Crystal  Case  Theory  Remark  Result
bare amorphous HfO2  tricarbonyl(trimethylenemethane)ruthenium adsorbed on a full inhibitor layer of butanethiol (bound by BuSH → C4H9S* + H*; 0.8 per nm²), 1.19 nm² cell  transition-state theory on ωB97M-V//r2SCAN+rVV10  not checked against measurements; one patch of a glass that a learned potential made; with estimated vibrations  Arrhenius desorption activation energy of the intact molecule at 250 °C 1.14 eV; log10 of the molecular desorption rate constant in s⁻¹ at 150 °C 3.4; log10 of the molecular desorption rate constant in s⁻¹ at 250 °C 6.0; log10 of the molecular desorption rate constant in s⁻¹ at 350 °C 7.8
TiN (100), bare  bis(acetylacetonato)dioxomolybdenum adsorbed on a full inhibitor layer of aniline (bound by aniline → C6H6N* + ½ H2; 4.5 per nm²), less one molecule per cell,, 1.78 nm² supercell  transition-state theory on rev-vdW-DF2//r2SCAN+rVV10  not checked against measurements; it binds more strongly between the inhibitors; its electronic state is in doubt; rates may be too high at low temperature; with estimated vibrations  Arrhenius desorption activation energy of the intact molecule at 250 °C 0.65 eV; log10 of the molecular desorption rate constant in s⁻¹ at 150 °C 10.8; log10 of the molecular desorption rate constant in s⁻¹ at 250 °C 12.3
a-SiO₂ with an OH site density of 4.1 sites/nm²  MoO2Cl2 adsorbed on a full inhibitor layer of phenylphosphonic acid (bound by PhPO3H2 + OH* → PC6H6O3* + H2O; 3.4 per nm²), 1.45 nm² supercell  transition-state theory on rev-vdW-DF2//r2SCAN+rVV10  not checked against measurements; one patch of a glass that a learned potential made; the slab has a lower form; with estimated vibrations  Arrhenius desorption activation energy of the intact molecule at 400 °C 0.81 eV; log10 of the molecular desorption rate constant in s⁻¹ at 250 °C 10.1; log10 of the molecular desorption rate constant in s⁻¹ at 400 °C 11.8; log10 of the molecular desorption rate constant in s⁻¹ at 550 °C 12.9
clean Ru(0001)  tetrakis(dimethylamido)hafnium adsorbed on a full inhibitor layer of p-toluidine (bound by toluidine → C7H8N* + ½ H2; 1.9 per nm²), 1.57 nm² supercell  transition-state theory on r2SCAN+rVV10  not checked against measurements; with estimated vibrations  Arrhenius desorption activation energy of the intact molecule at 250 °C 0.76 eV; log10 of the attempt frequency for molecular desorption in s⁻¹ at 250 °C 19.1; log10 of the molecular desorption rate constant in s⁻¹ at 150 °C 10.0; log10 of the molecular desorption rate constant in s⁻¹ at 250 °C 11.8; log10 of the molecular desorption rate constant in s⁻¹ at 350 °C 12.9
amorphous Al2O3 with 7.2 OH per nm², carrying the product of Ru(chd)(CO)3 → Ru(chd)(CO)2* + CO  H2 adsorbed, 1.11 nm² cell  transition-state theory on HSE06-D3(BJ)//r2SCAN+rVV10  not checked against measurements; one patch of a glass that a learned potential made; the slab has a lower form  Arrhenius desorption activation energy of the intact molecule at 250 °C 0.03 eV; log10 of the molecular desorption rate constant in s⁻¹ at 150 °C 12.9; log10 of the molecular desorption rate constant in s⁻¹ at 250 °C 12.9; log10 of the molecular desorption rate constant in s⁻¹ at 350 °C 13.0; log10 of the molecular desorption rate constant in s⁻¹ at 450 °C 13.0
bare Cu(111)  tris(tert-butoxy)(hydroxy)silane adsorbed, 1.48 nm² cell  transition-state theory on rev-vdW-DF2//r2SCAN+rVV10  this method missed its lab check on desorption  Arrhenius desorption activation energy of the intact molecule at 250 °C 0.88 eV; log10 of the molecular desorption rate constant in s⁻¹ at 150 °C 7.8; log10 of the molecular desorption rate constant in s⁻¹ at 250 °C 9.9; log10 of the molecular desorption rate constant in s⁻¹ at 350 °C 11.2; log10 of the molecular desorption rate constant in s⁻¹ at 450 °C 12.1
clean Mo(110)  MoO2Cl2 adsorbed on a full inhibitor layer of (dimethylamino)dimethyl(octyl)silane (bound by SiMe2(nOct)(NMe2) → SiC12H28N* + ½ H2; 2.6 per nm²), 1.54 nm² supercell  transition-state theory on r2SCAN+rVV10  not checked against measurements; the adsorbed precursor is ionized, so this holds only at about one per cell; with estimated vibrations  Arrhenius desorption activation energy of the intact molecule at 400 °C 1.23 eV; log10 of the attempt frequency for molecular desorption in s⁻¹ at 400 °C 16.4; log10 of the molecular desorption rate constant in s⁻¹ at 250 °C 4.5; log10 of the molecular desorption rate constant in s⁻¹ at 400 °C 7.2; log10 of the molecular desorption rate constant in s⁻¹ at 550 °C 8.9
a-Si₃N₄ surface at coverages of 4.3 nm⁻² for F and 4.3 nm⁻² for NH  methoxo(methyl)bis(methylcyclopentadienyl)hafnium adsorbed, 1.16 nm² supercell  transition-state theory on HSE06-D3(BJ)//r2SCAN+rVV10  not checked against measurements; one patch of a glass that a learned potential made; the slab has a lower form  Arrhenius desorption activation energy of the intact molecule at 250 °C 1.06 eV; log10 of the molecular desorption rate constant in s⁻¹ at 150 °C 6.4; log10 of the molecular desorption rate constant in s⁻¹ at 250 °C 8.8; log10 of the molecular desorption rate constant in s⁻¹ at 350 °C 10.4; log10 of the molecular desorption rate constant in s⁻¹ at 450 °C 11.6